hybrid DFT (HSE06) gives a (10-11) slab of hexagonal Rb3V2Br9 (space group P63/mmc, #194) (top layer Br, then Rb, from the bulk band edges) an electron affinity (EA) of 4.38 eV.
hybrid DFT (HSE06) predicts that the (110) surface of InAlN2 (space group Pna21) (ending in In over N, from the bulk band edges) has an electron affinity (EA) of 3.38 eV.